First-principles data

r²SCAN gives a (112)-oriented ZrCu2Si2 surface (space group I4/mmm, #139) a work function of 4.69 eV.
r²SCAN predicts that wolframite-type MnMoO4 (space group P2/c) has a surface energy of the lowest termination of the easiest face of 0.51 J/m².
r2SCAN+rVV10 predicts that Hg2CdTe2S (space group Cmc21, #36) has a shear modulus of 14 GPa and a Young's modulus of 37 GPa.
r2SCAN+rVV10 predicts that HfCuGeAs (space group P4/nmm, #129) has a net magnetic moment of 0.00 μB per atom.
HSE06 predicts that PtSe (space group P42/mmc) has a theoretical least direct gap of 1.26 eV.
the study of a defect (r2SCAN+rVV10, along one configuration coordinate) predicts that a K substitutional on Ba in Ba2CdTe3 (space group Pnma, #62) has a defect's Huang-Rhys factor of 29.4 and a room-temperature width of the acceptor's emission band of 0.333 eV.
r2SCAN with the RPA's correction gives a neutral vacancy on the Al sublattice in HfTiAl6 (space group P4/mmm, #123) an energy of a vacancy of the most electronegative element with the RPA's correction of 2.35 eV.
r2SCAN+rVV10 gives a (10-11)-oriented ZrS surface (space group P63/mmc, #194) a surface energy of 1.59 J/m².